DFT results

Calculations on Hf₂Ti₂MoSn₃ in C2/m with r²SCAN yield a ρ of 9.58 g/cm^3, a cohesive energy of 5.05 eV atom⁻¹ and a N(E_F) of 0.465 per eV per atom.
With r²SCAN, we obtain for the CaMgNi(10-10) surface in P-62m (no spin) a work function φ of 2.68 eV.
Calculations on YAlF₆ in R-3m with r²SCAN yield a calculated minimum direct band gap of 7.09 eV.
With r²SCAN, we obtain for CsZrF₅ in C2/c a formation energy per atom of -3.83 eV atom⁻¹.
With r²SCAN, we obtain for ThPtIn in P-62m a ρ of 12.88 g/cm^3, an energy relative to the most stable decomposition products of -58 meV atom⁻¹, a cohesive energy of 5.74 eV atom⁻¹ and a N(E_F) of 0.41 per eV per atom.
Calculations on 10^20 cm⁻³ Ga-doped Si after growth at 900 °C in 10^−2.5 bar of hydrogen followed by an anneal at 400 °C with VASP (PBEsol with hybrid band edges) yield a log10 hole carrier concentration (cm-3) of 20.00, a solid solubility as log10(atoms/cm³) of 19.47 and a dopant supersaturation of 0.253 eV.
With our DFT code (PBE-D3), we obtain for Zn-MOF-74 with Ni substituted at 1 of the six metal sites and H on the linker rings a PH₃ binding strength of 91.1 kJ mol⁻¹, a CO₂ binding strength of 34.9 kJ mol⁻¹, a ρ of 1.23 g/cm^3 and a PLD of 11 Å.
Calculations on the hexagonal Laves phase ZrOs₂(0001) surface with GGA-PBE yield a surface energy σ of 2.73 J/m^2.
With our DFT code (PBEsol), we obtain for SiC: 4H-SiC with 1 C and 2 N added, structure 39c874 an energy relative to the starting structure of -2.04 eV.
Calculations on Ta4NbC5 in I4/m (species: H2 O2) with r²SCAN yield an energy liberated on incorporation of H₂ of 0.47 eV per molecule, a gravimetric H₂ uptake in the first step of 0.23 %, an energy liberated on incorporation of O₂ of 7.55 eV per molecule and a gravimetric O₂ uptake in the first step of 13.7 %.
With r²SCAN, we obtain for AgSb3P12 in Pnma a ρ of 3.61 g/cm^3, an energy relative to the most stable decomposition products of 47 meV atom⁻¹ and a cohesive energy of 3.18 eV atom⁻¹.
With GGA-PBEsol, we obtain for Lu₂Co₃Si₅ in P4/mnc (remark: the magnetic order is undecided) a max. atomic moment of 0.09 μB, a magnetisation μ_0M of 0.01 T, a magnitude of the spin polarisation of the Fermi-level density of states of 8 % and a lowest energy among non-FM spin configurations, referenced to FM of 0.0 meV per magnetic atom.
With VASP (mBJ), we obtain for 10 µm of 3C-C, doped to 2e15 cm⁻³ a V_BR of 2320 V, a critical electric field of 2.64 MV/cm and an E_th for impact ionization by holes of 7.11 eV.
With r²SCAN, we obtain for Zr5Ga2Si in I4/mcm a max. atomic moment of 0.56 μB, a magnetisation μ_0M of 0.25 T, a magnitude of the spin polarisation of the Fermi-level density of states of 35 % and a lowest energy among non-FM spin configurations, referenced to FM of 13 meV per magnetic atom.
Calculations on Cd₂Ta₂O₇ (cadmium pyrotantalate) in Fd-3m with r2SCAN+rVV10 yield a net spin moment of 0.00 Bohr magnetons per atom.
With r2SCAN+rVV10, we obtain for CdThV₂O₈ in I-4m2 a net spin moment of 0.00 Bohr magnetons per atom.